First-principles data

Task: estimate the the study of adsorption in BEEF-vdW (on RPBE's structures) result for the (20-1) MoO$_8$RbVZn$_2$ surface (space group P2$_1$/c, monoclinic).
Answer: Bayesian error estimate for the H$_2$O adsorption energy (BEEF-vdW) 0.20 eV, Bayesian error estimate for the NH$_3$ adsorption energy (BEEF-vdW) 0.18 eV and σ$_{BEEF}$-vdW(ΔE$_{ads}$(H$_2$O) − ΔE$_{ads}$(NH$_3$)) 0.09 eV